MgPb4Se5 (C2/m), (100) surface, 6.1 Å film / DFT (LDA) (remark: doubtful: it includes the strain energy of another functional's geometry) / surface energy 0.53 J/m²
Cr3N2 (R-3c), (0001) surface, 9.4 Å film / hybrid DFT (HSE06) (remark: doubtful: it includes the strain energy of another functional's geometry) / surface energy 2.06 J/m²
YMoN3 (yttrium molybdenum nitride) (C2/c), (001) surface, 5.8 Å thick layer / PET-OMAD-S (machine-learned potential) / surface energy 1.25 J/m²
La2YO3 (lanthanum yttrium oxide) (P-3m1), (11-20) surface, 10.5 Å thick layer / SevenNet-0 (machine-learned potential) / surface energy 0.92 J/m²
SrScAs (strontium scandium arsenide) (I4/mmm), (100) surface, 8.7 Å thick layer / DFT (r2SCAN) / surface energy 0.84 J/m²
intermetallic VNi2Zn (110) (P4/mmm), 9.0 Å thick layer / hybrid DFT (HSE06) (remark: doubtful: it includes the strain energy of another functional's geometry) / surface energy 2.23 J/m²
CeRuAsO (101) (P4/nmm), 10.8 Å thick layer / PBEsol+SOC / surface energy 1.64 J/m²
intermetallic Zr2TiGa2 (100) (P4/mbm), 7.0 Å thick layer / r²SCAN+D3(BJ)-ATM / surface energy 2.36 J/m²